First-principles data

SnGe3 (R3m), +1.5% biaxial strain in the (0001) plane, other dimensions held | vdW-DF2 | density of states within about 0.2 eV of the Fermi level 0.166 states/eV per atom | mean Fermi velocity 5.556 10⁵ m/s | energy relative to the unstrained cell 3.449 meV/atom | mean in-plane stress, positive in tension 1.282 GPa
tetragonal Pt4NiAu (P4/mmm) | DFT-LDA | density of states within about 0.2 eV of the Fermi level 1.423 states/eV per atom | spin polarisation near the Fermi level -3.08 % | largest spin moment on one atom 0.260 μB
rhombohedral PtNi3S6 (R3) | DFT (PBEsol) | density of states within about 0.2 eV of the Fermi level 0.545 states/eV per atom | shear modulus (Hill average) 46.39 GPa | Young's modulus (Hill average) 125.2 GPa | elastic constant C11 215.3 GPa | elastic constant C12 107.2 GPa | elastic constant C13 111.2 GPa
tetragonal Ta2W2Al (I4/mmm), cell parameters taken from Ta2W2Cu | DFT (PBEsol) | density of states within about 0.2 eV of the Fermi level 0.835 states/eV per atom
MnNi3Ga2 (P-3m1) | MS-PBEl | density of states within about 0.2 eV of the Fermi level 0.591 states/eV per atom | spin polarisation near the Fermi level -25.44 % | largest spin moment on one atom 3.702 μB
TiMoTaSe6 (P3m1) | DFT-LDA | density of states within about 0.2 eV of the Fermi level 0.467 states/eV per atom
RuAl7 (P4/mmm) | vdW-DF | density of states within about 0.2 eV of the Fermi level 0.421 states/eV per atom
tetragonal Pd2Ni2GeSi (P4mm) | DFT (PBEsol) | density of states within about 0.2 eV of the Fermi level 0.153 states/eV per atom | shear modulus (Hill average) 68.26 GPa | Young's modulus (Hill average) 183.5 GPa | elastic constant C11 245.9 GPa | elastic constant C12 176.9 GPa | elastic constant C13 147.4 GPa
Nd3PbN (Pm-3m) | LDA+U | density of states within about 0.2 eV of the Fermi level 0.584 states/eV per atom | spin polarisation near the Fermi level 28.79 % | largest spin moment on one atom 2.949 μB
tetragonal LaPt2Al2B (P4/mmm) | DFT (PBEsol) | density of states within about 0.2 eV of the Fermi level 0.578 states/eV per atom | Drude plasma energy (mean over directions) 4.516 eV | Drude plasma energy (in the basal plane) 5.080 eV | Drude plasma energy (along c) 3.091 eV | resistivity times mean free path, ρλ (mean over directions) 12.75 10⁻¹⁶ Ω m² | resistivity times mean free path, ρλ (in the basal plane) 10.39 10⁻¹⁶ Ω m²
hexagonal Y3CuGa2Al3 (P-62m) | hybrid DFT (HSE06) | density of states within about 0.2 eV of the Fermi level 0.339 states/eV per atom
cubic FeIr7 (Fm-3m), at p = 15 GPa | DFT-LDA (remark: not the ground state) | density of states within about 0.2 eV of the Fermi level 1.076 states/eV per atom | largest spin moment on one atom 0.000 μB | spin polarisation near the Fermi level 18.64 %
trigonal Zr2WS2Se4 (P3m1) | revTPSS | density of states within about 0.2 eV of the Fermi level 0.273 states/eV per atom
tetragonal BaZn2As2 (P4/mmm) | WC (remark: doubtful) | density of states within about 0.2 eV of the Fermi level 0.292 states/eV per atom
Pb5SiC2 (R3m) | DFT (r2SCAN) | density of states within about 0.2 eV of the Fermi level 0.230 states/eV per atom
rhombohedral YPdCu4 (R3m), cell parameters taken from YPdAu4 | DFT (PBEsol) | density of states within about 0.2 eV of the Fermi level 0.539 states/eV per atom
tetragonal HfTiZnIn (P4mm), (001) biaxial strain, ε = +2.4% | rev-vdW-DF2 | density of states within about 0.2 eV of the Fermi level 0.999 states/eV per atom | mean Fermi velocity 2.390 10⁵ m/s | energy relative to the unstrained cell 6.882 meV/atom | mean in-plane stress, positive in tension 1.759 GPa
tetragonal ScRhAu2 (P4/mmm), uniaxially strained by -1.5% along [110] | MS2 | density of states within about 0.2 eV of the Fermi level 0.128 states/eV per atom | energy relative to the unstrained cell 1.906 meV/atom | uniaxial stress, positive in tension -2.813 GPa
TaZrV2N4 (Pmm2) | DFT (r2SCAN) | density of states within about 0.2 eV of the Fermi level 0.528 states/eV per atom
tetragonal MoNi6In (P4/mmm) | hybrid DFT (HSE06) | density of states within about 0.2 eV of the Fermi level 0.633 states/eV per atom
hexagonal Mg3Y3PtSi2 (P-62m) | GAM | density of states within about 0.2 eV of the Fermi level 0.403 states/eV per atom
rhombohedral FePb3SeTe3 (R3m) | DFT (r2SCAN) (remark: not the ground state; doubtful: the run may have ended in a false, metastable or unconverged electronic or spin state) | density of states within about 0.2 eV of the Fermi level 0.423 states/eV per atom | spin polarisation near the Fermi level -98.07 %
tetragonal V3Mo5 (P4/mmm), at p = 8 GPa | DFT (r2SCAN) (remark: doubtful: the average over energy may be far from the value at the Fermi level itself, and can even change the other way) | density of states within about 0.2 eV of the Fermi level 0.528 states/eV per atom
orthorhombic ZrRhPdAu (Pmmm) | hybrid DFT (HSE06) | density of states within about 0.2 eV of the Fermi level 0.134 states/eV per atom | shear modulus (Hill average) 92.28 GPa | Young's modulus (Hill average) 239.5 GPa | Poisson's ratio (Hill average) 0.298 | longitudinal speed of sound in a polycrystal 5.006 km/s | transverse speed of sound in a polycrystal 2.687 km/s